First-principles data

## SrCu2O3 (space group Cmmm), (001) surface, ending in half a plane of Sr over Cu2O3, from the bulk band edges
HSE results
IP: 2.81 eV